## a-InGaZnO4, O atom (neighbours Zn at 1.97 Å (which has 5 O), Zn at 2.00 Å (4 O), Zn at 2.05 Å (4 O), In at 2.07 Å (5 O); 2.44 Å from the defect) at interstitial H (charge -1; as H on metal; nearest metals Zn at 1.6 Å, Zn at 1.8 Å, In at 2.7 Å, In at 2.7 Å and Zn at 3.2 Å)
DFT-r2SCAN results
remark: not checked against measurements; a learned potential made the glass; usually not the lowest form at this charge; includes a lasting rearrangement of the glass; without the cell's charged background, about 0.2 eV higher per unit of positive charge; with the core hole its sign may differ
initial-state O 1s core-level binding energy shift relative to the O average in the defect-free film: -0.74 eV
initial-state chemical shift of the O 1s XPS binding energy from the same atom's defect-free value: -0.66 eV